First-principles data

crystal	system	theory	remark	total electron-impact ionization cross section at 50 eV [Å²]	total electron-impact ionization cross section at 70 eV [Å²]	total electron-impact ionization cross section at 100 eV [Å²]	total electron-impact ionization cross section at 200 eV [Å²]	total electron-impact ionization cross section at 500 eV [Å²]	total electron-impact ionization cross section at 1000 eV [Å²]
gaseous SiH2(NHMe2)	name: (dimethylamine)dihydridosilicon	binary-encounter-Bethe (BEB) theory on G0W0 levels//ωB97X-D3(BJ)	not checked against measurements	13.6	13.8	13.0	9.86	5.61	3.36
gaseous AlH(NHMe)	name: hydrido(methylamido)aluminium	binary-encounter-Bethe (BEB) theory on G0W0 levels//ωB97X-D3(BJ)	not checked against measurements	9.49	9.66	9.11	6.94	3.95	2.36
gaseous BH(AsH3)	name: (arsine)hydridoboron	binary-encounter-Bethe (BEB) theory on G0W0 levels//ωB97X-D3(BJ)	not checked against measurements; a ground state's spin is unsure; a species has a lower, rearranged form	8.52	8.43	7.73	5.64	3.10	1.83
gaseous InH(OH2)	name: aquahydridoindium	binary-encounter-Bethe (BEB) theory on G0W0 levels//ωB97X-D3(BJ)	not checked against measurements	7.71	8.02	7.80	6.37	3.92	2.44
gaseous Ta(NMe2)2	name: bis(dimethylamido)tantalum	binary-encounter-Bethe (BEB) theory on G0W0 levels//ωB97X-D3(BJ)	not checked against measurements	24.5	25.1	23.8	18.4	10.6	6.40
gaseous Sn(acac)	name: (acetylacetonato)tin	binary-encounter-Bethe (BEB) theory on G0W0 levels//ωB97X-D3(BJ)	not checked against measurements	19.3	20.2	19.5	15.4	9.03	5.48
gaseous SnMe2(SiH3)	name: dimethyl(silyl)tin	binary-encounter-Bethe (BEB) theory on G0W0 levels//ωB97X-D3(BJ)	not checked against measurements	16.1	16.1	14.9	11.0	6.14	3.64
gaseous HfMe(NMe2)	name: (dimethylamido)(methyl)hafnium	binary-encounter-Bethe (BEB) theory on G0W0 levels//ωB97X-D3(BJ)	not checked against measurements; the spin-orbit correction may lower a closed shell slightly too much	18.2	18.5	17.5	13.5	7.72	4.64